First-principles data

- Si-I, W$_{\mathrm{i}}$ defect, charge +1, spin 1/2, about C3v symmetry, nucleus: W with 10 Si at 2.43 to 2.79 Å, part of the defect and with the most spin: HSE06 (remark: sensitive to the k-mesh) net spin on the atom (in its Voronoi cell) 0.398 electrons, net s spin on the atom (in its PAW sphere) 0.025 electrons, net p spin on the atom (in its PAW sphere) 0.001 electrons, net d spin on the atom (in its PAW sphere) 0.325 electrons